DFT results

| Formula | Space group | Theory | net magnetic moment μ [μ_B/atom] | experimental value |
|---|---|---|---|---|
| WOsB4 | Pmma, #51 | PBE | 0.00 | - |
| hcp iron monohydride | P63/mmc, #194 | PBE | 0.97 | FeH (ε' (double hcp), P63/mmc): saturation moment per atom 1.1 μB (0 K, approximate, x about 1) |
| Gd3CHSe2 | P63/mmc, #194 | PBE | 1.00 | - |
| Sr2FeOsO6 | P-1, #2 | PBE+U | 0.00 | - |